First-principles data

crystal	case	theory	remark	trap charge state in equilibrium with EF at Ev of 4H-SiC [e]	stable charge state at the CBM of 4H-SiC [e]
Si vacancy with added 3 H near the interface of SiO2 on the polar faces of 4H-SiC	in the 4H-SiC, 0.7 Å away from interface 1 with SiO2, Si face (0001)	r2SCAN	one site in one model; shallow levels aren't counted	0.00	-1
a C dangling bond (backed by three Si) with added OH near the interface of Al2O3 on 4H-SiC(0001)	1.0 Å into the 4H-SiC from interface 2, the C face, (000-1), of 4H-SiC against Al2O3	r2SCAN	one site in one model; shallow levels aren't counted; a lower structure may be missing; includes a wider rearrangement of the stack; involves a charge that breaks a bond of the interface's own; the carrier is trapped on other atoms nearby; its depth differs with its charge	0.00	-2